BaLa2O4 (barium lanthanum oxide) [#62], K_Ba, defect formation energy minimized over growth conditions | r2SCAN with HSE06 band edges (remark: further charges may be stable) | formation energy for E_F in the middle of the band gap: -0.47 eV
InZnAsTe [#160], As_Te, defect formation energy minimized over growth conditions | r2SCAN+rVV10 with HSE06 band edges | formation energy for E_F in the middle of the band gap: 0.10 eV
Li3NaSiO4 [#88], Na_Li, 16f site at (0.03, 0.09, 0.56), most favorable growth conditions for the defect | r2SCAN with HSE06 band edges | formation energy for E_F in the middle of the band gap: 0.37 eV
monoclinic SnCu2S3, Fe_Sn, defect formation energy minimized over growth conditions | r2SCAN with HSE06 band edges (remark: further charges may be stable) | formation energy for E_F in the middle of the band gap: 0.46 eV